We ran OFR2 on Nb2AlC MAX phase (P63/mmc) and found that its D(E) averaged from about 0.4 eV below to about 0.4 eV above E_F is 0.376 states/eV per atom.
When ordered MoAs₀.₂₅P₁.₇₅ (P1) is calculated with GGA-PBEsol, the D(E) averaged from about 0.4 eV below to about 0.4 eV above E_F is 0.184 states/eV per atom and the ΔH_mix relative to MoP₂ (Cmc21) and MoAs₂ (Cmc21) is -0.610 meV per atom.
When cadmium-site antimony (next to 3 S and 1 Te) in Cd₂Zn₄S₃Te₃ (P3m1) (1 out of 8) is calculated with GGA-PBEsol (remark: doubtful: the moment doesn't fit the electron count, so bands are partly filled on this k-mesh), the calculated ε(lowest unoccupied) − ε(highest occupied) is 0.000 eV.
We ran PET-OMat-S (machine-learned potential) on In₅N₃P₂ (R3m) and found that its mean atomic volume is 19.9 Å³/atom.
We ran DD-RSH-CAM on Ga substituting for Sn in Cd2SnSiO6 (R3) (1 in 4) (remark: doubtful: the k-mesh, or the interpolation on it, may be too coarse) and found that its calculated maximum gap around the Fermi energy is 3.214 eV and its calculated ε(lowest unoccupied) − ε(highest occupied) is 0.000 eV.
We ran r²SCAN on a neutral native yttrium interstitial in K₂YBiS₄ (P2/m) (supercell of 32 atoms) and found that its calculated maximum gap around the Fermi energy is 1.210 eV and its calculated ε(lowest unoccupied) − ε(highest occupied) is 0.688 eV.
We ran rVV10 on Ti2Sn3SSe9 (Cm) and found that its D(E) averaged from about 0.4 eV below to about 0.4 eV above E_F is 0.405 states/eV per atom.
When a Ca₂LaRh(110) slab (Cmcm) (11.2 Å thick) is calculated with r²SCAN, the E_surf is 0.82 J/m^2.
We ran HSE on a CaZnGa₃(100) slab (I4mm) (8.3 Å thick) and found that its calculated electronic band gap is 0.00 eV.
When a BeCN₂(100) slab (I4̄m2) (11.8 Å thick) is calculated with LDA, the valence band maximum below the vacuum level is 6.17 eV.
We ran r²SCAN on PdPtGe (P31m) and found that its D(E) averaged from about 0.4 eV below to about 0.4 eV above E_F is 0.222 states/eV per atom.
When InAu₂Sb (R3̄m) is calculated with PET-MAD-S 1.6 (machine-learned potential), the B_0 is 80 GPa.